Calculated properties

| formula | space group | system | theory | work function φ [eV] |
|---|---|---|---|---|
| AuZnGe | F-43m | (110) surface, 8.6 Å film | HSE06 | 4.6 |